First-principles data

compound, symmetry, lab value, functional, remark, formation enthalpy [eV atom⁻¹]
zinc-blende AlAs, F-43m, formation enthalpy = -27.8 kcal/mol (298 K), DFT (PBE), -, -0.5
CdNiSeTe, Cm, -, DFT (PBEsol), -, -0.2
Ba2SrZr3O9, Pmm2, -, DFT (PBEsol), -, -3.4
Pb4SSe3, P4/mmm, -, r2SCAN meta-GGA, -, -0.7
Ba3ZrNb2O9, P4/mmm, -, MACE-MPA-0 (machine-learned potential), -, -3.1
V3ReS4Se4, P-6m2, -, MACE-MPA-0 (machine-learned potential), doubtful: it includes the strain energy of another functional's geometry, -0.6
HfSnO4, P-4m2, -, DFT (PBE), -, -2.5
Ca2OsO4, Cmce, -, MACE-MPA-0 (machine-learned potential), -, -2.2
Li2V4O11, C2/m, -, WC, doubtful: it includes the strain energy of another functional's geometry, -2.3
La2NiSiS6, P4/mmm, -, DFT (PBE), doubtful: it includes the strain energy of another functional's geometry, -1.1
V6FeAu, Pm-3, -, DFT (PBE), -, -0.1
Cd5Hg2S7, R3m, -, DFT (PBEsol), -, -0.5
Pd4HfSi, Pmmn, -, WC, doubtful: it includes the strain energy of another functional's geometry, -0.7
AlB2P3, Amm2, -, rVV10, -, 0.0
Ba2SnZrO6, P4/mmm, -, DFT-LDA, doubtful: it includes the strain energy of another functional's geometry, -3.1
sodium alanate (NaAlH4), I-4m2, NaAlH4 (I41/a): formation enthalpy = -27 kcal/mol (298 K), vdW-DF2, doubtful: it includes the strain energy of another functional's geometry, -0.3